Computed values

α-cristobalite SiO2(101) with 4.9 single silanols per nm², reaction O-GeH3* + NH3 → O-GeH2(NH2)* + H2 (co-reactant's ligand exchange; following O-H* + Ge2H6 → O-GeH3* + GeH4; the grafted Ge is bonded to one O of the surface; GeH3 = germyl), 1.63 nm² cell by r2SCAN+rVV10 (remark: this method missed its lab check on barriers) -> E_act (adsorbed reactants → TS) 1.67 eV, E(TS) − E(separated reactants) 0.94 eV, reverse activation energy relative to the adsorbed products 1.39 eV